First-principles data

Formula & Symmetry & Case & Method & Remark & Result \\
\hline
Nb$_{2}$WReSe$_{8}$ & Pmm2 & neutral rhenium-on-selenium antisite (site 4 of 4), simulation box of 24 atoms & DFT (r2SCAN) & - & density of states within about 0.4 eV of the Fermi level 0.300 states/eV per atom; spin polarisation near the Fermi level 3.23 %; net spin moment of the cell 0.537 μB; largest spin moment on one atom 0.296 μB \\
SrLa4 & I4/mmm & Ta_Sr, site fraction 1/5 & DFT (PBEsol) & - & density of states within about 0.4 eV of the Fermi level 1.494 states/eV per atom \\
TiBr2Cl & Ama2 & - & r²SCAN+D3(BJ) & - & density of states within about 0.4 eV of the Fermi level 0.641 states/eV per atom; largest spin moment on one atom 0.133 μB \\
SrPd4Bi2 & I4/mcm & - & mTASK & - & density of states within about 0.4 eV of the Fermi level 0.452 states/eV per atom \\
Y3Ag2Ga & C2/m & - & HISS & - & density of states within about 0.4 eV of the Fermi level 0.559 states/eV per atom \\
Fe5Co7 & P3m1 & - & HISS & doubtful: the cells may be in different spin or electronic states, so their differences needn't come from the stated change & density of states within about 0.4 eV of the Fermi level 0.329 states/eV per atom; spin polarisation near the Fermi level -39.75 % \\
Hf4PdCu & Cmmm & - & hybrid DFT (HSE06) & - & density of states within about 0.4 eV of the Fermi level 0.490 states/eV per atom \\
TiWMoAl & F-43m & - & optB86b-vdW & - & density of states within about 0.4 eV of the Fermi level 0.912 states/eV per atom \\